When the reaction GaCl(g) → GaCl* (adsorption of a growth species) on adsorbate-free Ge(001)-(2×1) (slab model with a 2.56 nm² lateral cell) is calculated with rev-vdW-DF2//r2SCAN+rVV10 (remark: not checked against measurements), the adsorption energy (negative if bound) is -1.06 eV.
When tricarbonyl(trimethylenemethane)ruthenium adsorbed on a full inhibitor layer of butanal (bound by butanal → C4H7O* + ½ H2; 5.6 per nm²), less one molecule per cell, on bare TiN(100) surface (1.78 nm² of surface per supercell) is calculated with rev-vdW-DF2//r2SCAN+rVV10 (remark: not checked against measurements), the molecular adsorption energy (negative if bound) is -0.32 eV.
When O_i in amorphous InGaZnO4 generated with a cooling rate of 3 K/ps (at a site where it rests at charge 0 as a peroxide ion, with O bonded to Ga at 1.98 Å, In at 2.39 Å, In at 2.48 Å, and O bonded to Zn at 2.09 Å, Zn at 2.12 Å, Ga at 2.13 Å) is calculated with DFT (r2SCAN) (remark: a learned potential made the glass; not checked against measurements, and a related check on crystals missed; a single hole may be bound too weakly; one site in one model; includes a lasting rearrangement of the glass), the transition level below conduction band (-1/-2) is 0.87 eV and the transition level above valence band (-1/-2) is 0.67 eV.
When K substituting for Ga (K_{Ga}) in beta-gallia (Wyckoff letter i, multiplicity 4, bonded to 6 O, mean bond length 2.00 Å) is calculated with hybrid DFT (HSE06) (remark: a further charge may be stable), the highest stable charge is 0.00 e.
We ran harmonic transition-state theory on r2SCAN+rVV10//rev-vdW-DF2 on SiCl3OC(CH3)(CHC(CH3)(O))* → acac* + SiCl3* on the Si-terminated PtSi(011) surface (b < a < c) (acac: acetylacetonate) (remark: the same calculation in rev-vdW-DF2 missed its lab check on barriers; only an estimate, as no saddle converged) and found that its log10 of the backward rate constant in s⁻¹ (300 °C, per site at unit coverages) is -1.9 and its log10 of the reaction probability per collision from the gas (300 °C) is 0.0.
We ran ωB97M-V/SMD//B3LYP-D4 on the aqueous-phase oxidation of Ge(SiH3)(OH)2-SiH3 (a model cluster for SiGe) with HOCl at the Ge-Si bond (3 more waters included explicitly, 1 mol dm⁻³ etchant, oxidation proceeds stepwise) (remark: this method missed its lab check; ωB97M-V's barriers for Ge and SiGe are far above those from measured etch rates) and found that its Gibbs energy barrier at 25 °C (largest rise from the reactants or any minimum reached first) is 65.6 kJ/mol, its log10 of the Eyring rate per bond in s⁻¹ (25 °C, 1 mol/L of etchant) is 1.3 and its log10 of the second-order Eyring rate constant per bond in L mol⁻¹ s⁻¹ (25 °C, dilute limit) is 1.3.
We ran r2SCAN+rVV10 on the reaction OH* + CF3COOH → O2CCF3* + H2O (surface group's replacement) on hydroxylated anatase TiO2(001), with 4.7 terminal OH per nm² (1.28 nm² cell) (remark: not checked against measurements) and found that its adsorption energy before reaction (negative if bound) is -0.97 eV, its reaction energy (from the separated reactants to the separated products) is -0.08 eV, its reaction energy (from the separated reactants to the separated products, at the best site found) is -0.13 eV, its reaction energy (from the separated reactants to the adsorbed products, before desorption) is -0.89 eV and its desorption energy of the gaseous product is 0.81 eV.
When outward diffusion of N at the Cu(100) surface (1.7 N atoms/nm², from its most stable site up to 2.15 Å deep to that on the surface) is calculated with rev-vdW-DF2 + harmonic transition-state theory, the log10 of the rate constant in s⁻¹ (200 °C) is 12.2, the log10 of the rate constant in s⁻¹ (300 °C) is 12.3 and the log10 of the rate constant in s⁻¹ (400 °C) is 12.5.
When N2 adspecies on the Al termination of CuAl2(001) (theta phase) is calculated with detailed balance with unit sticking on r2SCAN+rVV10//rev-vdW-DF2 (remark: the same calculation in rev-vdW-DF2 missed its lab check on binding energies; the surface itself rearranges), the log10 of the desorption rate constant in s⁻¹ (200 °C) is 12.9, the log10 of the desorption rate constant in s⁻¹ (300 °C) is 13.5 and the log10 of the desorption rate constant in s⁻¹ (400 °C) is 14.0.
When dissociative electron capture by gaseous W(CO)4(N2) to form the W(CO)3(N2)⁻ anion and neutral CO is calculated with PBE0-D3(BJ)//ωB97X-D3(BJ) (remark: not checked against measurements), the thermochemical threshold energy at 0 K is 0.12 eV.
We ran hybrid DFT (HSE06) on Cu on Al's site in alpha-Al2O3 [R-3c] (charge -1, spin 1/2, about C1 symmetry, nucleus: Al with 6 O at 1.84 to 1.98 Å, 3.54 Å from the atom with the most spin) and found that its quadrupole coupling eQVzz/h of ²⁷Al is 2.38 MHz, its field-gradient asymmetry η is 0.79, its net spin on the atom (in its Voronoi cell) is 0.002 electrons, its net p spin on the atom (in its PAW sphere) is 0.001 electrons and its net d spin on the atom (in its PAW sphere) is 0.001 electrons.
When the Sb–Cs pair (neutral atoms, isolated) (lowest-lying state found, measured from the free-atom dissociation limit) is calculated with scalar-relativistic r2SCAN (remark: not checked against measurements), the interaction energy (0.8 Å apart) is 790.9 eV, the interaction energy (0.9 Å apart) is 507.2 eV, the interaction energy (1 Å apart) is 328.3 eV, the interaction energy (1.1 Å apart) is 218.2 eV, the interaction energy (1.2 Å apart) is 149.1 eV and the interaction energy (1.3 Å apart) is 104.0 eV.
When off-center Cl on Al's site in Zr4Al3 [P6/mmm] is calculated with DFT (r2SCAN) (remark: not checked against measurements; it's magnetic in only some functionals), the formation energy relative to that of Cl's most stable site (extreme Zr-rich limit, where a native defect costs no energy) is 0.00 eV, the formation energy relative to that of Cl's most stable site (extreme Al-rich limit, where a native defect costs no energy) is 1.18 eV and the formation energy relative to that of Cl's most stable site (chemical potentials midway between their two extremes) is 0.00 eV.
We ran LAK + defect scattering theory on off-center Cl on Pd's site in Pd2Al3 [P-3m1] (remark: not checked against measurements) and found that its residual resistivity in the dilute limit (averaged over directions) is 25.9 μΩ cm per at.%.
When a ferroelectric o-phase (Pca21) Hf0.5Zr0.5O2 (001) layer between two grounded Mo (110) contacts (8 cation planes thick, ordered alloy, bcc Mo strained to fit the film, abrupt single-domain model, polarization counted from cubic fluorite, with La in place of all the outermost cations and 1/2 O removed for each outermost cation at its top interface, polarized toward the top interface, planes counted from the interface that the polarization points away from) is calculated with r2SCAN+rVV10 (remark: not checked against measurements), the mean cation Bader charge in cation plane 1 is 2.44 e, the mean cation Bader charge in cation plane 2 is 2.67 e, the mean cation Bader charge in cation plane 3 is 2.67 e, the mean cation Bader charge in cation plane 4 is 2.67 e, the mean cation Bader charge in cation plane 5 is 2.67 e and the mean cation Bader charge in cation plane 6 is 2.67 e.
When an S atom (in CH3O3S; bonded to 3 O and C) of the adsorbed product of the step OH* + MeSO3H → O3SMe* + H2O on amorphous SiO2 surface with OH at an areal density of 4.1 nm⁻² (adsorbate coverage of 0.69 per nm²) is calculated with HSE06 ΔSCF on r2SCAN+rVV10 geometries (remark: not checked against measurements; one small patch, and a learned potential made the glass; the surface is metastable, as it has a lower form; the product may have lower forms), the core-level S 2p3/2 binding-energy shift (relative to S bonded to 3 O and C in gaseous MeSO3H) is 0.05 eV.
We ran ωB97M-V//ωB97X-D3(BJ) on gaseous Pt(PF3)3 (name: tris(trifluorophosphine)platinum) and found that its P 3p share of the extra electron's orbital in the relaxed anion is 61 %, its F 2p share of the extra electron's orbital in the relaxed anion is 11 %, its share of the extra electron's orbital in the relaxed anion that lies outside the free atoms' occupied shells is 25 % and its root-mean-square radius of the extra electron's orbital in the relaxed anion is 2.3 Å.
When the band of the scissor of OH2 bonded to Ga (the lower in wavenumber of 2 such; 2 modes per cell) on GaN(0001) with three OH and one H2O per four surface Ga atoms (one adsorbate on each) (computational cell 1.0 nm² in area) is calculated with DFT-PBEsol (remark: not checked against measurements; the slab has an unscreened polarization field; rough, from few k-points), the infrared intensity (per cell, summed over both in-plane directions) is 63 km/mol.
When the gas-phase dissociative electron attachment e⁻ + Sb(NMe2)2 → Sb(NMe2)⁻ + NMe2 is calculated with CCSD(T)//ωB97X-D3(BJ) (remark: not checked against measurements), the thermochemical threshold energy at 0 K is 1.05 eV.
We ran scalar-relativistic PBE0 on the Mn–Nb pair (neutral atoms, isolated) (lowest-lying state found, measured from the free-atom dissociation limit) (remark: not checked against measurements) and found that its interaction energy (0.25 Å apart) is 10458.9 eV, its interaction energy (0.3 Å apart) is 6889.8 eV, its interaction energy (0.35 Å apart) is 4583.5 eV, its interaction energy (0.4 Å apart) is 3187.6 eV, its interaction energy (0.45 Å apart) is 2287.3 eV and its interaction energy (0.5 Å apart) is 1671.5 eV.
When polar orthorhombic (Pca21) ZrO2 with Y on 12.5% of the cation sites, Ti on 6.25% of the cation sites and compensating vacancies on 3.12% of the O sites (stress-free, one quasi-random Zr26Y4Ti2O62 cell) is calculated with DFT (LDA) (remark: not checked against measurements; the polar phase is strongly distorted), the Hill bulk modulus is 213 GPa and the Hill shear modulus is 88 GPa.
We ran PBEsol + Boltzmann transport with a constant mean free path on NaZn4Sb3 [P63/mmc] (r2SCAN structure) (remark: the same calculation in r2SCAN missed its lab check; its Fermi surface is small, so slight doping could change this greatly; it has a gap, or nearly one, in some functional, so may be no metal; the mean Hall coefficient's sign depends on the scattering that is assumed; may not be converged; so anisotropic that a polycrystal's value can lie far from the mean) and found that its ordinary weak-field Hall coefficient at 295 K (negative if electron-like) (field along a) is 114 ×10⁻¹⁰ m³/C, its ordinary weak-field Hall coefficient at 295 K (negative if electron-like) (field along c) is 215 ×10⁻¹⁰ m³/C and its ordinary weak-field Hall coefficient at 295 K (negative if electron-like) (averaged over directions) is 148 ×10⁻¹⁰ m³/C.
When the Cs–Au pair (neutral atoms, isolated) (collision treated classically, repulsive wall only, lowest state found, as a function of relative translational energy) is calculated with scalar-relativistic MP2 (remark: not checked against measurements), the momentum-transfer cross section (at 100 eV) is 5.90 Å² and the momentum-transfer cross section (at 300 eV) is 3.93 Å².
We ran HSE06 on r2SCAN geometries on an O atom (bonded to 1 Ga and 2 Zn at 1.80 to 1.93 Å) (the higher in coupling of 2 such) in amorphous gallium-zinc oxide (1:1 Ga:Zn) (quenched structure 1, no defects) (remark: such values missed their lab check; a learned potential made the glass) and found that its quadrupole coupling C_Q of ¹⁷O is 5.91 MHz.